Compound & Symmetry & Case & Method & Result \\
\hline
BaTaNbO6 & Cm & -0.75% uniaxial strain along [001] & rVV10 & theoretical E$_{g}$ 3.60 eV \\
GaAl$_{3}$P$_{2}$AsSb & Pmm2 & - & PBEsol+D3(BJ)-ATM+SOC & heat of formation -0.29 eV/atom \\
Heusler Fe$_{2}$MnSi & - & - & SevenNet-l3i5 (machine-learned potential) & heat of formation -0.39 eV/atom \\
GaAg$_{3}$ & Pm$\bar{3}$m & +1.6% biaxial strain in the (111) plane, other dimensions held & PET-OMat-S (machine-learned potential) & lowest zone-center optical phonon frequency (negative if imaginary) 65.68 cm-1 \\